{"compound": "RuAl", "space_group": "Pm-3m", "system": "interstitial I, another low site, I takes a site of Al and pushes that atom out, I next to 7 Ru and 5 Al, host Al/Ru displaced off the lattice sites, 0.13 Å from the nearest ideal Al site", "method": "r²SCAN", "Bader charge of I [e]": -0.02, "Bader volume of I [Å³]": 16.9}
{"compound": "rocksalt-structured AlN with 2.08% of its cation sites taken by Li and 4.17% by Hf", "system": "stress-free, one quasi-random Al45Hf2LiN48 cell", "method": "PBEsol", "remark": "the same calculation in HSE06 missed its lab check", "calculated band gap (counting any defect levels) [eV]": 2.16}
{"compound": "the gas-phase oxidative addition Rh(CH2CHCH2)(CO) + N2H4 → Rh(CH2CHCH2)(NH2)2(CO)", "method": "PW6B95-D3(BJ)//ωB97X-D3(BJ)", "remark": "the same calculation in ωB97M-V missed its lab check on transition metals' reaction enthalpies; a species has a lower, rearranged form", "reaction enthalpy at 298 K [kJ/mol]": -96.3}
{"compound": "P42/nmc tetragonal ZrO2:(La,Cl), La on 6.25% of cation sites, Cl on 3.12% of anion sites", "system": "stress-free, one quasi-random Zr30La2O62Cl2 cell", "method": "PBEsol", "remark": "not checked against measurements; the tetragonal cell is distorted, and is tetragonal only on average", "shortest edge of the pseudocubic cell [Å]": 5.146, "middle edge of the pseudocubic cell [Å]": 5.190, "longest edge of the pseudocubic cell [Å]": 5.247}
{"compound": "GaN:In (16.7 cat%), layered hexagonal structure with the layers fixed flat", "system": "clamped to the wurtzite phase's (0001) plane at +2% biaxial strain, one quasi-random Ga40In8N48 cell", "method": "PBEsol", "remark": "not checked against measurements", "energy relative to the wurtzite film [meV per formula unit]": 438.1}
{"compound": "an N dangling bond (backed by two Ga and one Al) with added H near the interface of Si3N4 on the polar faces of Al0.25Ga0.75N", "system": "1.1 Å into the Al0.25Ga0.75N from interface 2, the N face, (000-1), of Al0.25Ga0.75N against Si3N4", "method": "r²SCAN", "remark": "one site in one model; a lower structure may be missing; not checked against measurements", "binding energy (positive if bound) relative to interstitial H 5.8 Å into the Al0.25Ga0.75N (Fermi level at the VBM of Al0.25Ga0.75N) [eV]": 1.37, "binding energy (positive if bound) relative to interstitial H 5.8 Å into the Al0.25Ga0.75N (Fermi level at mid-gap of Al0.25Ga0.75N) [eV]": 2.39, "binding energy (positive if bound) relative to interstitial H 5.8 Å into the Al0.25Ga0.75N (Fermi level at the CBM of Al0.25Ga0.75N) [eV]": 1.87}
{"compound": "a-InGaO (In:Ga = 1:2)", "system": "O atom (of a hydroxyl; neighbours Ga at 1.95 Å (which has 5 O), Ga at 2.06 Å (5 O), In at 2.39 Å (6 O); H at 0.973 Å; 0.97 Å from the defect) at interstitial H (charge +1; as a hydroxyl; nearest metals Ga at 2.3 Å, Ga at 2.4 Å, In at 2.8 Å, Ga at 3.0 Å and Ga at 3.0 Å), 1 eV broadening, energy scale calibrated to ZnO's measured peak", "method": "r2SCAN with half a core hole", "remark": "not checked against measurements; a learned potential made the glass", "peak cross-section of the O K-edge absorption (1st of 3 peaks) [Mb]": 1.16, "peak cross-section of the O K-edge absorption (2nd of 3 peaks) [Mb]": 1.38, "peak cross-section of the O K-edge absorption (3rd of 3 peaks) [Mb]": 1.18}
{"compound": "amorphous In-Ga-Zn oxide (In:Ga:Zn = 3:2:1)", "system": "In atom (bonded to 5 O; 3.04 Å from the defect) at interstitial H (charge +1; as a hydroxyl; nearest metals Zn at 2.3 Å, Ga at 2.4 Å, In at 2.6 Å, Ga at 3.0 Å and In at 3.0 Å)", "method": "LAK on r2SCAN geometries", "remark": "such values missed their lab check, which had only other elements; a learned potential made the glass", "quadrupole coupling C_Q of ¹¹⁵In [MHz]": -262}
{"compound": "HfSiO4", "space_group": "I41/amd", "system": "F on O's site next to N on O's site, charge -1, spin 1/2, about Cs symmetry, nucleus: O with 1 Si at 1.64 Å and 2 Hf at 2.07 to 2.34 Å, 2.88 Å from the atom with the most spin, mean of 2 alike", "method": "r2SCAN on HSE06 geometries", "remark": "this charge is never the stable one", "quadrupole coupling eQVzz/h of ¹⁷O [MHz]": -2.75, "net spin on the atom (in its Voronoi cell) [electrons]": 0.066}
{"compound": "gas-phase dissociation W(CO)5(NMe3) → W(CO)4(NMe3) + CO", "method": "r2SCAN-D4//ωB97X-D3(BJ)", "remark": "not checked against measurements", "bond dissociation energy at 0 K [eV]": 1.87}
{"compound": "clean gold (111) surface", "system": "reaction Ti(NMe2)4 → Ti(NMe2)3* + NMe2* (dissociative adsorption), 1.16 nm² cell", "method": "rev-vdW-DF2//r2SCAN+rVV10", "remark": "not checked against measurements", "adsorption energy before reaction (negative if bound) [eV]": -1.04, "reaction energy (from the separated reactants to the product) [eV]": -0.45, "reaction energy (from the separated reactants to the product, at the best site found) [eV]": -0.59}
{"compound": "α-quartz SiO2", "space_group": "P3_221, trigonal", "system": "vacancy-hydrogen pair (V_O–H_i), net spin 0 μB at charge +3 and 1 μB at charge +2", "method": "HISS", "remark": "one charge is never the lowest (negative U); the pair isn't bound at some charges; an unsure charge correction; the carrier changes its orbital on the way; from an extrapolated curve; such barriers missed their lab check, and real ones can be far lower", "classical capture barrier from the configuration-coordinate curves (electron capture at charge +3) [eV]": 0.56}
{"compound": "t-phase ZrO2 (space group P42/nmc) with 6.25 cation% Mg and 6.25 cation% W", "system": "stress-free, one quasi-random Zr28Mg2W2O64 cell", "method": "r2SCAN+rVV10", "remark": "the tetragonal cell is distorted, and is tetragonal only on average", "volume per cation site [Å³]": 33.79}
{"compound": "otherwise H-covered Si(001)-2×1", "system": "reaction F* + H* → HF(g) (recombinative desorption) at facing atoms of two dimer rows (Si-F and Ge-H), 2.36 nm² cell", "method": "HSE06-D3(BJ)//r2SCAN+rVV10", "remark": "a state with two lone dangling bonds may have a lower, spin-polarized form; its k-points omit Γ, so the gap may be too wide", "calculated gap of the thin slab with its surface states (after the step, with any gaseous product gone) [eV]": 1.39, "highest occupied level of the slab (after the step, with any gaseous product gone, relative to vacuum) [eV]": -5.30, "lowest unoccupied level of the slab (after the step, with any gaseous product gone, relative to vacuum) [eV]": -3.91}
{"compound": "a-InZnO (In:Zn = 5:1)", "system": "In atom (with a share of the trapped electrons; neighbours O at 2.09, 2.11, 2.16 and 2.19 Å; nearest metal Zn at 2.98 Å; 2.12 Å from the defect) at an O vacancy (charge 0; the missing O was bonded to 3 In and 1 Zn; nearest metals In at 2.1 Å, Zn at 2.1 Å, In at 2.1 Å, In at 2.4 Å and In at 3.8 Å)", "method": "HSE06 ΔSCF on r2SCAN geometries", "remark": "not checked against measurements; a learned potential made the glass; it may ionize in a larger cell", "core-level In 3d binding-energy shift (relative to its element's mean in the defect-free film) [eV]": -0.43}
{"compound": "CuCl(110)", "system": "ligand transfer Cl* + Hdmae → dmae* + HCl (dmae = 2-dimethylaminoethoxide), which hands dmae to a top Cu atom (originally bonded to 3 Cl), 1.60 nm² cell", "method": "rev-vdW-DF2//r2SCAN+rVV10", "remark": "not checked against measurements; other bonds change too; the whole slab distorted, so it may not be the real surface", "adsorption energy before reaction (negative if bound) [eV]": -0.97}
{"compound": "pristine copper (100) substrate", "system": "surface Cu atom (bonded to 8 Cu, and to C of the adsorbate; 0.1 Å above the adsorbate-free surface's top heavy atom) beside intact adsorbed hexafluoroacetylacetone (enol), coverage 0.99 per nm²", "method": "r2SCAN on r2SCAN+rVV10 geometries", "Bader charge of Cu (ground state) [e]": 0.11, "Bader charge of Cu (with the core hole, counting its charge) [e]": 0.60}
{"compound": "m-ZrO2", "system": "substitutional osmium on the zirconium site (Os_Zr), charge +2, spin 1, about C1 symmetry, nucleus: Zr with 7 O at 2.04 to 2.27 Å, 3.46 Å from the atom with the most spin", "method": "PBEsol on HSE06 geometries", "net spin on the atom (in its Voronoi cell) [electrons]": 0.007}
{"compound": "the aqueous cleavage of the Ge-Ge bond of Ge(OH)3-GeH3 (a cluster model of germanium) by water (helped by H3PO4)", "system": "3 further explicit waters, etchant at 1 mol/L, associative path", "method": "ωB97M-V/SMD//B3LYP-D4", "remark": "this method missed its lab check; in ωB97M-V/SMD it lies below a neighboring minimum, so is no barrier from that side", "Gibbs energy of the first transition state relative to the separated reactants (Ge-O forms and H transfer, 25 °C) [kJ/mol]": 38.8, "Gibbs energy of the fourth transition state relative to the separated reactants (Ge-Ge breaks and H transfer, 25 °C) [kJ/mol]": 161.1, "Gibbs energy of the fifth transition state relative to the separated reactants (2 H transfers, 25 °C) [kJ/mol]": 156.7}
{"compound": "HfAl2O5 in non-crystalline form", "system": "reaction Hf-O + NH3 → Hf-NH2 + H-O of one molecule with one Hf-O bond, at one 2.07 Å bond picked as typical, with the attacked Hf bonded to 7 O, and the leaving O to 1 Al and 2 Hf at angles of 109° and 114° to the bond, in the product", "method": "r2SCAN+rVV10", "remark": "a learned potential made the glass; other bonds change too; the molecule splits at another bond first; the attacked bond doesn't fully break", "distance from the attacked Hf to the leaving O [Å]": 2.47, "distance from the attacked Hf to the molecule's N [Å]": 2.15, "distance from the molecule's N to the transferred H [Å]": 1.63, "distance from the leaving O to the transferred H [Å]": 1.01}
{"compound": "a-InGaO (In:Ga = 1:5)", "system": "Ga atom (bonded to 5 O; to 4 O without the defect; 3.85 Å from the defect) at an O vacancy (charge +2; the missing O was bonded to 2 In and 2 Ga; nearest metals Ga at 1.7 Å, Ga at 2.2 Å, In at 2.5 Å, In at 2.9 Å and Ga at 3.1 Å)", "method": "HSE06 on r2SCAN geometries", "remark": "such values missed their lab check; a learned potential made the glass; includes a lasting rearrangement of the glass; the sign means little, as η is near 1", "quadrupole coupling C_Q of ⁷¹Ga [MHz]": 25.2}
{"compound": "aqueous oxidation of the Si-H bond of SiH(NH2)2-H (a cluster model of hydrogen-rich nitride or polysilazane) by peracetic acid", "system": "3 further explicit waters, etchant at 1 mol/L, multistep oxidation", "method": "ωB97M-V/SMD//B3LYP-D4", "remark": "this method missed its lab check; no saddle was found, so a constrained structure stands in for it", "electronic energy of the first transition state relative to the separated reactants (Si-O forms) [kJ/mol]": -28.7}
{"compound": "the aqueous half-reaction [WO2Cl2(OH)2]²⁻ + e⁻ ⇌ [WO3Cl2]³⁻ + H2O", "method": "PBE0-D3(BJ)/SMD//B3LYP-D4 with 12 explicit outer waters", "remark": "the method's mean absolute error on like measurements is 0.19 V; a species may have a lower form", "standard reduction potential vs SHE [V]": -1.57}
{"compound": "a-InZnO (In:Zn = 2:1)", "system": "In atom (bonded to 5 O; 3.98 Å from the defect) at an O vacancy with one H 3.7 Å away (charge -1; as H on metal; the missing O was bonded to 1 In and 2 Zn; the metals nearest to the vacant site are Zn at 1.7 Å, In at 1.8 Å, Zn at 1.8 Å, Zn at 3.0 Å and In at 3.4 Å)", "method": "LAK on r2SCAN geometries", "remark": "such values missed their lab check, which had only other elements; a learned potential made the glass; it may ionize in a larger cell; metals trap two of the electrons, and in HSE06 such forms are almost never as stable as charge +1", "quadrupole coupling C_Q of ¹¹⁵In [MHz]": -110}
{"compound": "SiC", "space_group": "P6_3mc, hexagonal", "system": "brittle cleavage parallel to the (10-10) crystallographic plane, 6H polytype, a cut that shares one atomic plane's atoms between the two sides, with Si and C outermost on both sides", "method": "PBEsol on rescaled r2SCAN geometries", "remark": "not checked against measurements; may be of another magnetic state; this cut was chosen for its relaxed work, and a flat one may break fewer bonds", "rigid work of separation (both faces together, unrelaxed) [J/m²]": 7.68, "peak traction (in rigid separation, estimated at r2SCAN's peak opening) [GPa]": 55.4}
{"compound": "As-site-doped AlAs (F-43m) with 3.4×10²⁰ S atoms per cm³ (1.56% of that sublattice)", "system": "periodic array of neutral dopants, at the undoped r2SCAN lattice, no spin-orbit coupling", "method": "r²SCAN", "remark": "not checked against measurements", "Fermi level above the conduction band edge [eV]": 0.215}
{"compound": "perovskite KTaO3 with 1 Na for K in 8 formula units", "system": "stress-free, space group Pm-3m, pseudocubic axes a ≤ b ≤ c, single domain at 0 K and fixed strain", "method": "r2SCAN+rVV10 with PBEsol's Born charges and ε∞", "remark": "this method missed its lab check; the soft mode is very sensitive to the pseudopotentials", "permittivity between fields of ±1 MV/cm (along c)": 146, "polarization induced by 1 MV/cm (along c) [μC/cm²]": 12.86, "energy density stored at 1 MV/cm (along c) [J/cm³]": 5.11}
{"compound": "Ni occupying Si sites at the (131) twin plane in C54 TiSi2", "system": "1.37 solute atoms per nm², with a the shortest axis and c the longest", "method": "LAK + Landauer transport", "remark": "the same calculation in r2SCAN missed its lab check on pure metals' clean boundaries; may not be converged", "specific resistance added to the clean boundary's [fΩ m²]": -0.080, "specific resistance [fΩ m²]": 1.83, "mean electron reflection probability [%]": 53.4, "Landauer conductance per area [×10¹⁵ S/m²]": 0.2927}
{"compound": "amorphous indium gallium zinc oxide with an atomic ratio of In:Ga:Zn = 1:1:2", "system": "O atom (bonded to 1 In and 2 Zn; 3.04 Å from the defect) at an O vacancy holding two H (charge 0; as two H on metals; the missing O was bonded to 1 In, 1 Ga and 2 Zn; nearest metals In at 2.1 Å, Zn at 2.1 Å, Zn at 2.1 Å, Ga at 2.5 Å and Zn at 3.4 Å)", "method": "HSE06 on r2SCAN geometries", "remark": "such values missed their lab check; a learned potential made the glass", "quadrupole coupling C_Q of ¹⁷O [MHz]": 4.37}
{"compound": "a-GaZnO (Ga:Zn = 1:5)", "system": "Zn atom (neighbours O at 1.97, 1.97 and 2.03 Å; H at 1.61 Å; nearest metal Zn at 2.76 Å; 1.61 Å from the defect) at interstitial H (charge -1; as H on metal; nearest metals Zn at 1.6 Å, Zn at 1.7 Å, Ga at 3.3 Å, Zn at 3.4 Å and Zn at 3.5 Å)", "method": "LAK on r2SCAN geometries", "remark": "such values missed their lab check; a learned potential made the glass; usually not the lowest form at this charge; includes a lasting rearrangement of the glass", "quadrupole coupling C_Q of ⁶⁷Zn [MHz]": 24.4, "field-gradient asymmetry η": 0.60}
{"compound": "InAlP2", "space_group": "P-4m2", "system": "interstitial As", "method": "DD-RSH-CAM", "remark": "a lower state may be missing; a further charge may be stable; this method missed its lab check", "lowest stable charge [e]": -1}
{"compound": "adsorbed Al(CH3)I → adsorbed Al(CH3) + adsorbed I on η2-CuAl(001) with Al/Cu termination, lattice axes labelled so that b < c < a", "method": "optB88-vdW//rev-vdW-DF2", "remark": "the same calculation in rev-vdW-DF2 missed its lab check; the saddle has no imaginary mode on a rigid slab", "activation barrier from the adsorbed reactant [eV]": 0.24}